Simulation summary

compound	symmetry	case	theory	remark	work function Φ [eV]
Ni<sub>2</sub>Si (dinickel silicide)	Pnma, orthorhombic	suspended 0.64 nm diameter [001]-oriented nanowire, 21 atoms per repeat, as Ni14Si7	DFT (r2SCAN)	this method missed its lab check on elements' work functions; counted from a Fermi level inside its gap	4.67
Rh (elemental rhodium)	Fm-3m, cubic	freestanding 1.1-nm-thick (111)-oriented thin film, 5 atomic layers	PBEsol on rescaled r2SCAN geometries	this method missed its lab check on elements' work functions	5.33